Simulation summary

PBE+D3(BJ) gives ordered W$_{0.5}$Mo$_{0.5}$S$_{1.5}$Se$_{0.5}$ in #156 (+0.5% isotropic strain within the (0001) plane) a lattice strain Δd/d$_{0}$ of the (0001) planes of -0.169 %. r²SCAN predicts that Cu$_{3}$Ni$_{4}$Co$_{3}$ in #156 (-2% isotropic strain within the (0001) plane) has a lattice strain Δd/d$_{0}$ of the (0001) planes of 1.162 %. GGA-PBEsol gives ordered Cd$_{0.625}$Zn$_{0.375}$S$_{0.125}$Se$_{0.875}$ in #160 (-3.6% isotropic strain within the (0001) plane) a lattice strain Δd/d$_{0}$ of the (0001) planes of 2.922 %. GGA-PBEsol predicts that BiCo$_{3}$InS$_{2}$ in #166 (+1.5% isotropic strain within the (0001) plane) has a lattice strain Δd/d$_{0}$ of the (0001) planes of -0.855 %. GGA-PBEsol predicts that ordered Ge$_{0.875}$Sn$_{0.125}$ in #156 (+3% isotropic strain within the (0001) plane) has a lattice strain Δd/d$_{0}$ of the (0001) planes of -1.157 %. GGA-PBEsol predicts that NiCo$_{2}$Fe$_{3}$ in #164 (+2.25% isotropic strain within the (0001) plane) has a lattice strain Δd/d$_{0}$ of the (0001) planes of -1.246 %. r2SCAN+D3(BJ) gives ordered NbS$_{1.25}$Se$_{0.75}$ in #156 (+1% isotropic strain within the (0001) plane) a lattice strain Δd/d$_{0}$ of the (0001) planes of -0.348 %. GGA-PBEsol gives ordered Sc$_{0.4}$In$_{0.4}$Al$_{0.2}$N in #160 (+0.8% isotropic strain within the (0001) plane) a lattice strain Δd/d$_{0}$ of the (0001) planes of -0.383 %. GGA-PBEsol predicts that VTi$_{3}$C$_{2}$N$_{2}$ in #160 (-3% isotropic strain within the (0001) plane) has a lattice strain Δd/d$_{0}$ of the (0001) planes of 2.000 %. r2SCAN+D3(BJ) predicts that WTaS$_{2}$Se$_{2}$ in #187 (-1.5% isotropic strain within the (0001) plane) has a lattice strain Δd/d$_{0}$ of the (0001) planes of 0.563 %. GGA-PBEsol gives CoZn in P-6m2 (+0.75% biaxial strain in the (0001) plane) a lattice strain Δd/d$_{0}$ of the (0001) planes of -0.501 %. PBE+D3(BJ) predicts that MgI$_{2}$ in #166 (-1.6% isotropic strain within the (0001) plane) has a lattice strain Δd/d$_{0}$ of the (0001) planes of 0.850 %. GGA-PBE predicts that ordered Zn$_{0.5}$Cd$_{0.5}$Se$_{0.25}$Te$_{0.75}$ in #160 (-3.6% isotropic strain within the (0001) plane) has a lattice strain Δd/d$_{0}$ of the (0001) planes of 2.513 %. DFT-LDA gives GaIn$_{4}$ScN$_{6}$ in #156 (+0.5% isotropic strain within the (0001) plane) a lattice strain Δd/d$_{0}$ of the (0001) planes of -0.475 %. GGA-PBEsol predicts that rhombohedral AlBiO$_{3}$ (-3% isotropic strain within the (0001) plane) has a lattice strain Δd/d$_{0}$ of the (0001) planes of 1.512 %. GGA-PBE predicts that InScO$_{3}$ in #161 (-1.5% isotropic strain within the (0001) plane) has a lattice strain Δd/d$_{0}$ of the (0001) planes of 1.472 %.